Calculated properties

Formula	Symmetry	Method	Real part of the relative permittivity at 633 nm	Imaginary part of the dielectric function at 633 nm
V6CoAu	Pm-3	DFT (r2SCAN)	-12	37